Calculations on hexagonal In$_3$PdPtTi$_3$ (P-6) with DFT-r2SCAN yield a mean Bader charge (Ti) of 1.32 e, a mean Bader charge (Pd) of -1.36 e, a mean Bader charge (Pt) of -1.71 e and a mean Bader charge (In) of -0.30 e.
Calculations on triclinic F$_2$O$_7$Te$_2$V$_2$ (P-1) with r2SCAN+U+rVV10 yield a mean Bader charge (V) of 2.17 e, a mean Bader charge (Te) of 2.56 e, a mean Bader charge (O) of -1.13 e and a mean Bader charge (F) of -0.76 e.
Calculations on orthorhombic Fr$_2$NiPo$_2$ (Immm) with r2SCAN+rVV10 yield a mean Bader charge (Fr) of 0.71 e, a mean Bader charge (Ni) of -0.02 e and a mean Bader charge (Po) of -0.70 e.
With DFT-r2SCAN, we obtain for orthorhombic GeLi$_2$MgS$_4$ (Pmn2$_1$) a mean Bader charge (Li) of 0.89 e, a mean Bader charge (Mg) of 1.68 e, a mean Bader charge (Ge) of 1.48 e and a mean Bader charge (S) of -1.23 e.
With DFT-r2SCAN, we obtain for orthorhombic NPdTi$_3$ (Imma) a mean Bader charge (Ti) of 1.43 e, a mean Bader charge (Pd) of -2.28 e and a mean Bader charge (N) of -2.01 e.
Calculations on hexagonal FeAs (iron arsenide) (P6$_3$/mmc) with DFT-r2SCAN yield a mean Bader charge (Fe) of 0.51 e and a mean Bader charge (As) of -0.51 e.
Calculations on orthorhombic HfPtSi (Pnma) with DFT-r2SCAN yield a mean Bader charge (Hf) of 1.69 e, a mean Bader charge (Pt) of -1.54 e and a mean Bader charge (Si) of -0.14 e.
With r2SCAN+rVV10, we obtain for triclinic C$_{16}$H$_{15}$N$_3$OS (P-1) a mean Bader charge (C) of 0.18 e, a mean Bader charge (H) of 0.09 e, a mean Bader charge (O) of -1.15 e, a mean Bader charge (N) of -0.98 e and a mean Bader charge (S) of -0.01 e.
Calculations on orthorhombic Pt$_5$Si$_2$Sr (Immm) with DFT-r2SCAN yield a mean Bader charge (Sr) of 1.43 e, a mean Bader charge (Pt) of -0.83 e and a mean Bader charge (Si) of 1.37 e.
Calculations on hexagonal GaRuTa (P-62m) with DFT-r2SCAN yield a mean Bader charge (Ta) of 1.24 e, a mean Bader charge (Ru) of -1.24 e and a mean Bader charge (Ga) of 0.00 e.
With DFT-r2SCAN, we obtain for Cu2CdSiSeS3 (Cm) a mean Bader charge (Cu) of 0.51 e, a mean Bader charge (Cd) of 0.93 e, a mean Bader charge (Si) of 2.51 e, a mean Bader charge (Se) of -0.97 e and a mean Bader charge (S) of -1.16 e.
Calculations on cubic Be$_5$Ir (F-43m) with DFT-r2SCAN yield a mean Bader charge (Ir) of -4.93 e and a mean Bader charge (Be) of 1.53 e.
With DFT-r2SCAN, we obtain for monoclinic Bi$_2$Pd$_8$Sb (C2/m) a mean Bader charge (Pd) of -0.22 e, a mean Bader charge (Bi) of 0.56 e and a mean Bader charge (Sb) of 0.64 e.
With DFT-r2SCAN, we obtain for hexagonal Ca(OH)Cl (calcium hydroxychloride) (P6$_3$mc) a mean Bader charge (Ca) of 1.62 e, a mean Bader charge (O) of -1.37 e, a mean Bader charge (H) of 0.57 e and a mean Bader charge (Cl) of -0.82 e.
With DFT-r2SCAN, we obtain for orthorhombic FeSiW (Pnma) a mean Bader charge (W) of 0.50 e, a mean Bader charge (Fe) of -0.02 e and a mean Bader charge (Si) of -0.47 e.
Calculations on Hf10Ga6C (P-31m) with DFT-r2SCAN yield a mean Bader charge (Hf) of 1.25 e, a mean Bader charge (Ga) of -1.70 e and a mean Bader charge (C) of -2.27 e.
Calculations on Ti4AlC2Bi (P-6m2) with DFT-r2SCAN yield a mean Bader charge (Ti) of 1.46 e, a mean Bader charge (Al) of -0.81 e, a mean Bader charge (C) of -2.12 e and a mean Bader charge (Bi) of -0.78 e.
Calculations on trigonal Ag$_2$Mg$_3$Rh (P-3m1) with DFT-r2SCAN yield a mean Bader charge (Mg) of 1.57 e, a mean Bader charge (Rh) of -1.99 e and a mean Bader charge (Ag) of -1.36 e.
With DFT-r2SCAN, we obtain for orthorhombic Co$_2$Se$_2$Y$_7$ (Imm2) a mean Bader charge (Y) of 1.21 e, a mean Bader charge (Co) of -2.62 e and a mean Bader charge (Se) of -1.63 e.
Calculations on cubic GaHfRu$_2$ (Fm-3m) with DFT-r2SCAN yield a mean Bader charge (Ru) of -0.94 e, a mean Bader charge (Hf) of 1.60 e and a mean Bader charge (Ga) of 0.29 e.
Calculations on monoclinic SnP$_2$O$_7$ (tin(IV) pyrophosphate) (P2$_1$/c) with DFT-r2SCAN yield a mean Bader charge (Sn) of 2.81 e, a mean Bader charge (P) of 3.92 e and a mean Bader charge (O) of -1.52 e.
Calculations on orthorhombic FePd$_8$Zn$_2$ (Immm) with DFT-r2SCAN yield a mean Bader charge (Fe) of 0.85 e, a mean Bader charge (Pd) of -0.24 e and a mean Bader charge (Zn) of 0.52 e.
With DFT-r2SCAN, we obtain for tetragonal Pd$_2$SnU$_2$ (P4/mbm) a mean Bader charge (U) of 1.45 e, a mean Bader charge (Pd) of -1.16 e and a mean Bader charge (Sn) of -0.58 e.
Calculations on triclinic C$_{10}$H$_8$Cl$_2$CuN$_2$ (P-1) with r2SCAN+rVV10 yield a mean Bader charge (N) of -1.30 e, a mean Bader charge (H) of 0.11 e, a mean Bader charge (Cu) of 1.06 e, a mean Bader charge (C) of 0.20 e and a mean Bader charge (Cl) of -0.65 e.